HSE06 on r²SCAN geometries gives an O vacancy (charge +1; the missing O was bonded to 1 In, 1 Ga and 2 Zn; nearest metals Ga at 1.9 Å, Zn at 2.2 Å, Zn at 2.2 Å, In at 2.4 Å and In at 3.5 Å) in a-In–Ga–Zn–O with cation ratio In:Ga:Zn = 3:2:1 (remark: not checked against measurements; a learned potential made the glass; it may ionize in a larger cell; this form is never the stable one in HSE06) an rms width of the whole ESR spectrum from In, Ga and H hyperfine coupling of 55.7 mT, an rms width of the whole ESR spectrum from In, Ga and H hyperfine coupling with the dominant nucleus omitted of 16.7 mT and a normalized participation ratio of the spin density (~170-atom cell) of 0.041.

HSE06 on r²SCAN geometries predicts that an O vacancy (charge +1; the missing O was bonded to 4 In; nearest metals In at 2.2 Å, In at 2.3 Å, In at 2.5 Å, In at 2.7 Å and Ga at 3.3 Å) in a-In–Ga–Zn–O with cation ratio In:Ga:Zn = 4:1:1 (remark: not checked against measurements; a learned potential made the glass; it may ionize in a larger cell; this form is never the stable one in HSE06) has an rms width of the whole ESR spectrum from In, Ga and H hyperfine coupling of 210.7 mT, an rms width of the whole ESR spectrum from In, Ga and H hyperfine coupling with the dominant nucleus omitted of 150.1 mT and a normalized participation ratio of the spin density (~170-atom cell) of 0.078.

HSE06 on r²SCAN geometries gives an O vacancy holding one H (charge 0; as H on metal; the missing O was bonded to 2 Ga; nearest metals Ga at 1.6 Å, Ga at 1.9 Å, Ga at 2.6 Å, In at 3.2 Å and Ga at 3.5 Å) in amorphous ternary oxide containing indium and gallium in a mole ratio of 1 to 2 (remark: not checked against measurements; a learned potential made the glass; it may ionize in a larger cell; this form is never the stable one in HSE06) an rms width of the whole ESR spectrum from In, Ga and H hyperfine coupling of 153.5 mT, an rms width of the whole ESR spectrum from In, Ga and H hyperfine coupling with the dominant nucleus omitted of 12.2 mT and a normalized participation ratio of the spin density (~180-atom cell) of 0.020.

HSE06 on r²SCAN geometries predicts that an O vacancy holding one H (charge 0; as H on metal; the missing O was bonded to 3 Ga; nearest metals Ga at 1.7 Å, Ga at 1.8 Å, Ga at 2.2 Å, Ga at 3.4 Å and Ga at 3.5 Å) in amorphous ternary oxide containing indium and gallium in a mole ratio of 1 to 5 (remark: not checked against measurements; a learned potential made the glass; it may ionize in a larger cell; this form is never the stable one in HSE06) has an rms width of the whole ESR spectrum from In, Ga and H hyperfine coupling of 379.2 mT, an rms width of the whole ESR spectrum from In, Ga and H hyperfine coupling with the dominant nucleus omitted of 32.9 mT and a normalized participation ratio of the spin density (~180-atom cell) of 0.039.

HSE06 on r²SCAN geometries predicts that an O vacancy holding one H (charge 0; as H on metal; the missing O was bonded to 2 In, 1 Ga and 1 Zn; nearest metals Ga at 2.0 Å, In at 2.1 Å, In at 2.2 Å, Zn at 2.4 Å and In at 3.4 Å) in a-In–Ga–Zn–O with cation ratio In:Ga:Zn = 5:1:3 (remark: not checked against measurements; a learned potential made the glass; this form is never the stable one in HSE06) has an rms width of the whole ESR spectrum from In, Ga and H hyperfine coupling of 564.6 mT, an rms width of the whole ESR spectrum from In, Ga and H hyperfine coupling with the dominant nucleus omitted of 7.9 mT and a normalized participation ratio of the spin density (~170-atom cell) of 0.030.

HSE06 on r²SCAN geometries predicts that interstitial H (charge 0; as H on metal; nearest metals Zn at 1.7 Å, In at 2.1 Å, Zn at 2.6 Å, In at 2.8 Å and In at 3.0 Å) in amorphous In-Ga-Zn oxide (In:Ga:Zn = 2:1:1) (remark: not checked against measurements; a learned potential made the glass; the structure isn't a minimum in HSE06; this form is never the stable one in HSE06) has an rms width of the whole ESR spectrum from In, Ga and H hyperfine coupling of 22.9 mT, an rms width of the whole ESR spectrum from In, Ga and H hyperfine coupling with the dominant nucleus omitted of 15.6 mT and a normalized participation ratio of the spin density (~170-atom cell) of 0.042.

LAK on r²SCAN geometries gives an O vacancy (charge +1; the missing O was bonded to 3 In and 1 Ga; nearest metals In at 2.0 Å, In at 2.2 Å, In at 2.3 Å, Ga at 2.9 Å and Zn at 3.2 Å) in a-In–Ga–Zn–O with cation ratio In:Ga:Zn = 3:1:2 (remark: not checked against measurements; a learned potential made the glass; this form is never the stable one in HSE06) an rms width of the whole ESR spectrum from In, Ga and H hyperfine coupling of 280.9 mT, an rms width of the whole ESR spectrum from In, Ga and H hyperfine coupling with the dominant nucleus omitted of 100.9 mT and a normalized participation ratio of the spin density (~170-atom cell) of 0.056.

LAK on r²SCAN geometries predicts that an O vacancy (charge +1; the missing O was bonded to 1 Ga and 2 Zn; nearest metals Zn at 1.6 Å, Ga at 2.0 Å, Zn at 2.2 Å, Ga at 3.2 Å and In at 3.6 Å) in a-In–Ga–Zn–O with cation ratio In:Ga:Zn = 1:4:1 (remark: not checked against measurements; a learned potential made the glass; this form is never the stable one in HSE06) has an rms width of the whole ESR spectrum from In, Ga and H hyperfine coupling of 34.2 mT, an rms width of the whole ESR spectrum from In, Ga and H hyperfine coupling with the dominant nucleus omitted of 9.1 mT and a normalized participation ratio of the spin density (~170-atom cell) of 0.048.

r2SCAN predicts that interstitial H (charge 0; as H on metal; nearest metals Zn at 1.8 Å, Ga at 2.7 Å, Zn at 2.9 Å, In at 2.9 Å and In at 3.2 Å) in a-In–Ga–Zn–O with cation ratio In:Ga:Zn = 1:1:2 (remark: not checked against measurements; a learned potential made the glass; the structure isn't a minimum in HSE06; this form is never the stable one in HSE06) has an rms width of the whole ESR spectrum from In, Ga and H hyperfine coupling of 19.8 mT, an rms width of the whole ESR spectrum from In, Ga and H hyperfine coupling with the dominant nucleus omitted of 4.7 mT and a normalized participation ratio of the spin density (~160-atom cell) of 0.030.

r2SCAN predicts that an O vacancy (charge +1; the missing O was bonded to 2 In and 2 Zn; nearest metals Zn at 2.0 Å, In at 2.0 Å, In at 2.4 Å, Zn at 2.8 Å and In at 3.4 Å) in amorphous In-Ga-Zn oxide (In:Ga:Zn = 2:1:3) (remark: not checked against measurements; a learned potential made the glass; it may ionize in a larger cell; this form is never the stable one in HSE06) has an rms width of the whole ESR spectrum from In, Ga and H hyperfine coupling of 421.2 mT, an rms width of the whole ESR spectrum from In, Ga and H hyperfine coupling with the dominant nucleus omitted of 21.6 mT and a normalized participation ratio of the spin density (~160-atom cell) of 0.050.

HSE06 on r²SCAN geometries gives an O vacancy holding one H (charge 0; as H on metal; the missing O was bonded to 1 Ga and 2 Zn; nearest metals Ga at 1.7 Å, Zn at 1.8 Å, Zn at 2.2 Å, Zn at 2.6 Å and Ga at 3.2 Å) in a-In–Ga–Zn–O with cation ratio In:Ga:Zn = 1:3:6 (remark: not checked against measurements; a learned potential made the glass; this form is never the stable one in HSE06) an rms width of the whole ESR spectrum from In, Ga and H hyperfine coupling of 94.1 mT, an rms width of the whole ESR spectrum from In, Ga and H hyperfine coupling with the dominant nucleus omitted of 10.4 mT and a normalized participation ratio of the spin density (~150-atom cell) of 0.038.

LAK on r²SCAN geometries gives an O vacancy (charge +1; the missing O was bonded to 1 In and 3 Zn; nearest metals In at 2.2 Å, Zn at 2.4 Å, Zn at 2.5 Å, Zn at 2.6 Å and Zn at 3.3 Å) in amorphous In-Zn oxide (In:Zn = 1:2) (remark: not checked against measurements; a learned potential made the glass; the structure isn't a minimum in HSE06; it may ionize in a larger cell; this form is never the stable one in HSE06) an rms width of the whole ESR spectrum from In, Ga and H hyperfine coupling of 377.9 mT, an rms width of the whole ESR spectrum from In, Ga and H hyperfine coupling with the dominant nucleus omitted of 4.4 mT and a normalized participation ratio of the spin density (~160-atom cell) of 0.042.

HSE06 on r²SCAN geometries gives an O vacancy (charge +1; the missing O was bonded to 3 Ga; nearest metals Ga at 1.8 Å, Ga at 2.5 Å, Ga at 2.7 Å, In at 3.0 Å and Ga at 3.3 Å) in amorphous ternary oxide containing indium and gallium in a mole ratio of 1 to 1 (remark: not checked against measurements; a learned potential made the glass; it may ionize in a larger cell; this form is never the stable one in HSE06) an rms width of the whole ESR spectrum from In, Ga and H hyperfine coupling of 97.6 mT, an rms width of the whole ESR spectrum from In, Ga and H hyperfine coupling with the dominant nucleus omitted of 34.0 mT and a normalized participation ratio of the spin density (~180-atom cell) of 0.031.

HSE06 on r²SCAN geometries predicts that an O vacancy (charge +1; the missing O was bonded to 1 In and 2 Ga; nearest metals Ga at 1.8 Å, In at 2.3 Å, Ga at 2.6 Å, Ga at 3.4 Å and Ga at 3.8 Å) in a-In–Ga–Zn–O with cation ratio In:Ga:Zn = 2:3:1 (remark: not checked against measurements; a learned potential made the glass; this form is never the stable one in HSE06) has an rms width of the whole ESR spectrum from In, Ga and H hyperfine coupling of 108.8 mT, an rms width of the whole ESR spectrum from In, Ga and H hyperfine coupling with the dominant nucleus omitted of 41.0 mT and a normalized participation ratio of the spin density (~170-atom cell) of 0.027.

HSE06 on r²SCAN geometries gives interstitial H (charge 0; as H on metal; nearest metals Zn at 1.9 Å, Zn at 1.9 Å, Zn at 2.8 Å, Ga at 2.9 Å and Ga at 3.4 Å) in amorphous ternary oxide containing gallium and zinc in a mole ratio of 1 to 2 (remark: not checked against measurements; a learned potential made the glass; the structure isn't a minimum in HSE06; this form is never the stable one in HSE06) an rms width of the whole ESR spectrum from In, Ga and H hyperfine coupling of 17.9 mT, an rms width of the whole ESR spectrum from In, Ga and H hyperfine coupling with the dominant nucleus omitted of 0.7 mT and a normalized participation ratio of the spin density (~160-atom cell) of 0.032.

HSE06 on r²SCAN geometries gives an O vacancy (charge +1; the missing O was bonded to 4 In; nearest metals In at 2.1 Å, In at 2.1 Å, In at 2.4 Å, In at 2.4 Å and Ga at 3.8 Å) in amorphous In-Ga oxide (In:Ga = 2:1) (remark: not checked against measurements; a learned potential made the glass; it may ionize in a larger cell) an rms width of the whole ESR spectrum from In, Ga and H hyperfine coupling of 217.5 mT, an rms width of the whole ESR spectrum from In, Ga and H hyperfine coupling with the dominant nucleus omitted of 107.5 mT and a normalized participation ratio of the spin density (~180-atom cell) of 0.061.

HSE06 on r²SCAN geometries gives an O vacancy (charge +1; the missing O was bonded to 2 In and 2 Zn; nearest metals In at 1.7 Å, In at 2.1 Å, Zn at 2.4 Å, Zn at 2.7 Å and Zn at 2.9 Å) in a-In–Ga–Zn–O with cation ratio In:Ga:Zn = 5:1:6 (remark: not checked against measurements; a learned potential made the glass; it may ionize in a larger cell; this form is never the stable one in HSE06) an rms width of the whole ESR spectrum from In, Ga and H hyperfine coupling of 355.1 mT, an rms width of the whole ESR spectrum from In, Ga and H hyperfine coupling with the dominant nucleus omitted of 81.1 mT and a normalized participation ratio of the spin density (~160-atom cell) of 0.048.

HSE06 on r²SCAN geometries predicts that an O vacancy holding one H (charge 0; as H on metal; the missing O was bonded to 4 Ga; nearest metals Ga at 1.6 Å, Ga at 2.0 Å, Ga at 2.2 Å, Ga at 2.2 Å and Ga at 3.3 Å) in amorphous form of Ga2O3 (remark: not checked against measurements; a learned potential made the glass; it may ionize in a larger cell; this form is never the stable one in HSE06) has an rms width of the whole ESR spectrum from In, Ga and H hyperfine coupling of 90.3 mT, an rms width of the whole ESR spectrum from In, Ga and H hyperfine coupling with the dominant nucleus omitted of 41.2 mT and a normalized participation ratio of the spin density (~180-atom cell) of 0.042.

HSE06 on r²SCAN geometries predicts that interstitial H (charge 0; as unbonded H; nearest metals Zn at 2.3 Å, Ga at 2.5 Å, Zn at 2.7 Å, Ga at 2.7 Å and In at 2.7 Å) in a-In–Ga–Zn–O with cation ratio In:Ga:Zn = 1:2:1 (remark: not checked against measurements; a learned potential made the glass; this form is never the stable one in HSE06) has an rms width of the whole ESR spectrum from In, Ga and H hyperfine coupling of 27.2 mT, an rms width of the whole ESR spectrum from In, Ga and H hyperfine coupling with the dominant nucleus omitted of 15.2 mT and a normalized participation ratio of the spin density (~170-atom cell) of 0.018.

r2SCAN predicts that an O vacancy (charge +1; the missing O was bonded to 2 Ga and 2 Zn; nearest metals Ga at 2.0 Å, Ga at 2.1 Å, Zn at 2.5 Å, Zn at 2.7 Å and Ga at 3.1 Å) in amorphous ternary oxide containing gallium and zinc in a mole ratio of 5 to 1 (remark: not checked against measurements; a learned potential made the glass; this form is never the stable one in HSE06) has an rms width of the whole ESR spectrum from In, Ga and H hyperfine coupling of 155.9 mT, an rms width of the whole ESR spectrum from In, Ga and H hyperfine coupling with the dominant nucleus omitted of 9.5 mT and a normalized participation ratio of the spin density (~170-atom cell) of 0.029.

HSE06 on r²SCAN geometries gives interstitial H (charge 0; as H on metal; nearest metals Zn at 1.7 Å, Zn at 2.4 Å, Ga at 2.6 Å, Zn at 2.9 Å and Ga at 3.0 Å) in amorphous ternary oxide containing gallium and zinc in a mole ratio of 1 to 1 (remark: not checked against measurements; a learned potential made the glass; this form is never the stable one in HSE06) an rms width of the whole ESR spectrum from In, Ga and H hyperfine coupling of 17.9 mT, an rms width of the whole ESR spectrum from In, Ga and H hyperfine coupling with the dominant nucleus omitted of 1.1 mT and a normalized participation ratio of the spin density (~160-atom cell) of 0.032.

r2SCAN gives an O vacancy holding one H (charge 0; as H on metal; the missing O was bonded to 2 Ga and 1 Zn; nearest metals Ga at 1.7 Å, Ga at 1.8 Å, Zn at 2.0 Å, Ga at 3.5 Å and Zn at 3.6 Å) in a-In–Ga–Zn–O with cation ratio In:Ga:Zn = 1:3:2 (remark: not checked against measurements; a learned potential made the glass; this form is never the stable one in HSE06) an rms width of the whole ESR spectrum from In, Ga and H hyperfine coupling of 116.5 mT, an rms width of the whole ESR spectrum from In, Ga and H hyperfine coupling with the dominant nucleus omitted of 10.0 mT and a normalized participation ratio of the spin density (~170-atom cell) of 0.026.

HSE06 on r²SCAN geometries predicts that an O vacancy holding one H (charge 0; as H on metal; the missing O was bonded to 4 In; nearest metals In at 2.1 Å, In at 2.1 Å, In at 2.6 Å, In at 2.6 Å and In at 2.9 Å) in a-In–Ga–Zn–O with cation ratio In:Ga:Zn = 3:1:1 (remark: not checked against measurements; a learned potential made the glass; it may ionize in a larger cell; this form is never the stable one in HSE06) has an rms width of the whole ESR spectrum from In, Ga and H hyperfine coupling of 472.6 mT, an rms width of the whole ESR spectrum from In, Ga and H hyperfine coupling with the dominant nucleus omitted of 64.8 mT and a normalized participation ratio of the spin density (~170-atom cell) of 0.033.

LAK on r²SCAN geometries predicts that an O vacancy (charge +1; the missing O was bonded to 2 In and 2 Zn; nearest metals In at 1.8 Å, In at 2.3 Å, Zn at 2.5 Å, Zn at 2.9 Å and Zn at 2.9 Å) in amorphous ternary oxide containing indium and zinc in a mole ratio of 1 to 3 (remark: not checked against measurements; a learned potential made the glass; it may ionize in a larger cell; this form is never the stable one in HSE06) has an rms width of the whole ESR spectrum from In, Ga and H hyperfine coupling of 290.0 mT, an rms width of the whole ESR spectrum from In, Ga and H hyperfine coupling with the dominant nucleus omitted of 38.5 mT and a normalized participation ratio of the spin density (~150-atom cell) of 0.051.